When Mn11ZnO16 in C222 is calculated with r2SCAN+U, the ΔHf is -2.0 eV per atom.